Simulation summary

monoclinic zirconia (space group P2_1/c), rhodium-on-zirconium substitution (Rh_Zr), charge 0, spin 1/2, about C1 symmetry, nucleus: O with 1 Rh at 1.90 Å and 2 Zr at 2.10 to 2.19 Å, 1.9 Å from the atom with the most spin by HSE06 hybrid DFT → spin-up minus spin-down p occupation in the atom's PAW sphere 0.104 electrons